r2SCAN+rVV10 predicts that wurtzite-type AlN with zinc substituted on 8.33% and titanium on 8.33% of the cation sites ((0001) thin film, +3% epitaxial strain, one Al40Zn4Ti4N48 SQS supercell, lowest unconstrained path found for ferroelectric switching of 48 f.u.) has a volume per cation site (TS) of 22.15 Å3, a lattice parameter ratio c/a of the transition-state structure of 1.516 and a calculated energy band gap (at the transition state) of 1.91 eV.
PBEsol on rescaled r2SCAN geometries gives the Ti-B pair (Ti on Mo's site and interstitial B) in Mo in Im-3m (108-site supercell) (remark: not checked against measurements; the interaction reaches far, so further shells and periodic images may matter; only an order of magnitude, with no vibrational entropy) a log₁₀ K_pair at 100 °C (dilute-limit equilibrium ratio of pair concentration to the product of isolated-solute concentrations, all per host atom) of 2.0 and a log₁₀ K_pair at 400 °C (dilute-limit equilibrium ratio of pair concentration to the product of isolated-solute concentrations, all per host atom) of 1.6.
r2SCAN on r2SCAN+rVV10 geometries gives a C atom (in a molecule with no bond to the surface; bonded to 3 H and C; one of 6 alike) of intact adsorbed Mo(NtBu)2(NMe2)2 on hydroxylated α-Al2O3(0001) (15.3 bridging OH/nm²) (coverage 0.73 × 10¹⁴ cm⁻²) a ground-state q_Bader(C) of 0.03 e, a final-state partial charge on C from Bader analysis, including the charge of the core hole of -1.10 e, a change in adsorbate Bader electron population from the ground state to the core-hole state (overestimates electron transfer) of 0.06 and an initial-state C 1s CLS range over like atoms (max − min) of 0.18 eV.
r2SCAN+rVV10 on rescaled PBEsol geometries gives adsorbed atomic N on the (100) surface of TiN in Fm-3m (unreconstructed, with the step along [010], on the vicinal (501) surface with terraces 10.5 Å wide, one N per 8.4 Å of step, with N at the step, bonded to 1 Ti of the step's foot and 1 Ti of the step's edge) (remark: not checked against measurements) a ΔE vs. lowest-energy terrace site of -2.20 eV.
r²SCAN predicts that Ga replacing N in Ta5N6 (tantalum nitride) in P63/mcm (remark: not checked against measurements; the ideal crystal is unstable in this method) has an E_sol(Ga) vs. bulk Ga and N2 of 4.55 eV.
LC-ωPBE-D3(BJ)/SMD//B3LYP-D4 gives SiGe cluster model Si(GeH3)2(SiH3)-H undergoing Si-H oxidation by H2O2 in water (alternative to the lowest reaction path found, via single-step oxidation, 3 extra explicit waters, c(etchant) = 1 mol/L) (remark: this method missed its lab check) a Δ‡G at 25 °C (greatest increase from the reactants or any preceding local minimum) of 167.9 kJ mol⁻¹.
r²SCAN predicts that the C–Y complex (C_O–Y_Hf) in ordered Hf0.5Zr0.5O2 in Pc (polar orthorhombic, layer-by-layer Hf/Zr ordering on (001), defect charge -1, O site (nearest neighbors: 2 Hf at 2.12–2.24 Å, 2 Zr at 2.15–2.26 Å)) (remark: such values missed their lab check) has an initial-state chemical shift of the oxygen 1s binding energy for one atom 2.3 Å from the centre of the defect, referenced to the perfect lattice of -0.17 eV, an initial-state chemical shift of the oxygen 1s binding energy for one atom 2.4 Å from the centre of the defect, referenced to the perfect lattice of -0.35 eV, an initial-state chemical shift of the oxygen 1s binding energy for one atom 2.6 Å from the centre of the defect, referenced to the perfect lattice of -0.34 eV, an initial-state chemical shift of the oxygen 1s binding energy for one atom 2.7 Å from the centre of the defect, referenced to the perfect lattice of 1.40 eV, an initial-state chemical shift of the oxygen 1s binding energy for one atom 2.8 Å from the centre of the defect, referenced to the perfect lattice of 0.01 eV and an initial-state chemical shift of the oxygen 1s binding energy for one atom 2.9 Å from the centre of the defect, referenced to the perfect lattice of -0.40 eV.
r²SCAN gives the Cl-for-Mo substitution at the coincidence interface of Ru(0001) on tetragonal MoSi2(110) (area per solute 1.24 nm², surface cell ratio 7:19, relative rotation 4.2°, residual Ru strain 1.6% / 1.3%) (remark: this method missed its lab check; an idealized interface, with no sites tried inside the Ru; the conductor would break within itself first) a Rice-Wang strengthening energy per solute atom (positive = strengthening, negative = embrittling), solute remaining on the Ru surface of -4.40 eV and a change in work of separation per unit area (solute on the Ru fracture surface) of -0.57 J m-2.
r2SCAN ΔSCF on r2SCAN+rVV10 geometries predicts that a surface O atom (bonded to 2 Ga, and to Al of the adsorbate; 1.8 Å below the adsorbate-free surface's top heavy atom) beside the adsorbed product of the step O-H* + AlMe2(OiPr) → O-AlMe(OiPr)* + CH4 on hydroxylated β-Ga2O3(010) at a terminal OH coverage of 5.8 nm⁻² and a bridging OH coverage of 5.8 nm⁻² (coverage 0.73 × 10¹⁴ cm⁻²) (remark: its lab check passed, but had no case like this; the product may have lower forms) has a BE(O 1s) relative to E_vac of the surface prior to adsorption (single-line experimental calibration) of 535.67 eV, an O 1s CLS relative to the substrate component of -0.07 eV, an initial-state contribution to the substrate-referenced oxygen 1s binding-energy shift of -0.45 eV and a final-state (screening) contribution to the O 1s binding energy shift from the substrate line of 0.38 eV.
PBEsol gives Cd replacing C in 4H-silicon carbide (4H, C(h) site, neutral charge state, 2 unpaired electrons) (remark: its small supercell probably lowers the symmetry; from a small supercell, whose images affect the defect strongly) a nearest-neighbor Cd–Si distance of 2.27 angstrom, a bond-stretching force constant k between Cd and its nearest Si neighbor of 13.8 eV/Å², a cadmium–silicon separation for the 2nd through 4th closest neighboring silicon atoms of 2.30 angstrom and a Cd–Si stretching force constant for the 2nd to 4th nearest Si atoms of 11.5 eV/Å².
HSE06 on r2SCAN geometries predicts that an In atom (bonded to 6 O at 2.16 to 2.27 Å) in amorphous In-Zn oxide (In:Zn = 5:1) (defect-free, quenched sample 3) (remark: such values missed their lab check, which had only other elements; a learned potential made the glass) has a ¹¹⁵In quadrupolar coupling constant C_Q of 123 MHz.
r2SCAN ΔSCF gives the Sc–Sc complex (Sc_Hf–Sc_Hf) in monoclinic hafnium oxide (charge 0, atom: O with 1 O at 1.49 Å, 2 Hf at 2.20 Å and 1 Sc at 2.26 Å, 2.3 Å from the defect) (remark: such values missed their lab check) an O 1s initial-state CLS vs. the equivalent site in defect-free bulk of 2.77 eV.
r²SCAN gives an isolated 1.61 nm thick (10-10) slab of tantalum disilicide in P6222 (23-layer slab, Si-terminated on both sides, outermost Si–Si interlayer spacing 0.66 Å before relaxation, transport along [1-210] at 300 K, projected onto atomic spheres) a G_layer/G_total (ballistic, layer 1 from the top, Si) of 4.7 %, a G_layer/G_total (ballistic, layer 2 from the top, Si) of 1.0 %, a G_layer/G_total (ballistic, layer 3 from the top, Ta) of 14.2 %, a G_layer/G_total (ballistic, layer 4 from the top, Si) of 1.2 %, a G_layer/G_total (ballistic, layer 5 from the top, Si) of 1.1 % and a G_layer/G_total (ballistic, layer 6 from the top, Ta) of 5.0 %.
r²SCAN predicts that interstitial H in alpha-NbO2 in I41/a (remark: this charge state isn't settled) has a Bader charge on H for defect charge state q = +1 of 0.60 e and a Bader charge on H for defect charge state q = -1 of -0.40 e.
r²SCAN predicts that a Zn atom (bonded to 4 O; 2.43 Å from the defect) at interstitial H (charge -1; as a hydroxyl; nearest metals Zn at 2.3 Å, Zn at 2.4 Å, In at 2.8 Å, Zn at 3.0 Å and In at 3.0 Å) in amorphous oxide of In and Zn in the atomic ratio 1:2 (remark: such values missed their lab check; a learned potential made the glass; it may ionize in a larger cell; metals trap two of the electrons, and in HSE06 such forms are almost never as stable as charge +1) has a ⁶⁷Zn quadrupole coupling constant (C_Q) of 19.0 MHz and a quadrupole asymmetry parameter η of 0.35.
r²SCAN gives a V_N–S complex near the Al2O3/GaN(0001) interface (1.5 Å inside GaN from interface 1, Al2O3/GaN on the (0001) Ga face) (remark: one site in one model; the defect moves or rebonds away from this site; includes a wider rearrangement of the stack; a lower state of another sort isn't counted; not checked against measurements) a sulfur binding energy referenced to the free atom (Fermi energy at the GaN valence-band maximum, positive if favourable) of 2.62 eV.
ωB97X-V gives the TS for the homogeneous vapor-phase exchange of ligands that converts W(CH3)6 and BH3 into WH(CH3)5 and BH2CH3 (singlet PES) an unsigned imaginary frequency νi of 131 cm⁻¹ and a q_Hirshfeld (first reactant fragment) of 0.09 e.
rev-vdW-DF2 predicts that solid Ti2(dmae)4(C2H4O2)2 (C2H4O2 has SMILES [O-]CC[O-]) (molecular crystal, space group P-1, 1 formula unit per primitive cell) (remark: this method missed its lab check on differences between like compounds; melting and decomposition are ignored; this method overstates metal-organics' vapor pressures, on average over tenfold; this functional's sublimation energies depend on the pseudopotentials) has a log10 of the vapor pressure in Pa at 25 °C of -6.8, a log10 of the vapor pressure in Pa at 175 °C of 0.9, a log10 of the vapor pressure in Pa at 225 °C of 2.4, a log10 of the vapor pressure in Pa at 275 °C of 3.6 and a solid–vapour equilibrium temperature at 1 Torr of 489 K.
r²SCAN gives Si-site Al at the commensurate tetragonal MoSi2(110)/TiN(111) heterointerface, N-terminated on the TiN side (on the highest-compression Si site, 1 solute per 0.71 nm², 4:9 surface-cell ratio, 0.1° in-plane rotation, TiN under 0.9% and 0.6% strain) (remark: not checked against measurements; an idealized interface, with no sites tried inside the TiN) a solute segregation energy, referenced to a substitutional site in bulk MoSi2 (negative values favour segregation) of -0.67 eV.
HSE06 ΔSCF predicts that an O atom (bonded to 2 Si at 1.60 to 1.71 Å with an angle of 128°; 2.2 Å from the defect's centre; 4.1 Å into the amorphous SiO2 from the interface at the Si face (0001) of 4H-SiC) at interstitial H (charge -1; 2.1 Å into the amorphous SiO2 from the interface at the Si face (0001) of 4H-SiC) in a stack of nitrided SiO2 on the polar faces of 4H-SiC (remark: atoms' shifts narrowly missed their lab check; one small model of the interface) has a core-level shift (CLS) of O 1s from its mean binding energy inside the pristine (defect-free) amorphous SiO2 of -2.13 eV.
r2SCAN+rVV10 gives N/CoSi2(111) (Si-Co-Si trilayer termination) at 0.9 N nm⁻², from the clean surface (A = 1.10 nm² per surface cell) (remark: a rebuilt layer, which a real surface needn't reach; r2SCAN+rVV10's magnetism here may be an artefact) a mean Bader charge before modification of surface Si bonded to 1 N of the added atoms of 0.46 e, an avg. Bader partial charge, surface Si carrying 1 added N, after modification of 0.95 e, a mean d(Si–Co) of intact back bonds, pre-modification, surface Si receiving 1 added N of 2.281 angstrom and a mean d(Si–Co) of intact back bonds, post-modification, surface Si with 1 added N of 2.265 angstrom.
PBEsol on r2SCAN geometries gives vanadium replacing Al in Ti2AlN (titanium aluminum nitride) in P63/mmc (remark: not checked against measurements) a solution energy of V relative to bulk V and bulk Al of 1.52 eV.
PBEsol at r2SCAN's lattice predicts that a P-on-In antisite in zinc-blende indium phosphide in F-43m (charge 0, C3v symmetry, local vibrational mode: the 3rd highest of 6, mostly of atoms other than the defect's P, in a phonon gap) (remark: its lab check passed, but had no case like this) has an ω_harm (64-site cell, 1 k-point) of 269 cm⁻¹.
r²SCAN gives Ru in place of an interfacial Sc atom in the Al3Sc(111)/Ti(0001) coincidence cell (lowest-energy site, 1 solute per 0.87 nm², 1:4 coincidence of surface cells, 0° rotation, Ti strained -1.6% and -1.6%) (remark: an idealized interface, with no sites tried inside the Ti) a distance from the Ru solute to the nearest Al atom of 2.54 angstrom, a distance from the Ru solute to the nearest Ti atom of 3.25 angstrom, a magnetic moment of the Ru solute (Hirshfeld) of 0.00 Bohr magnetons and a Voronoi volume of the Ru solute of 15.7 Å3.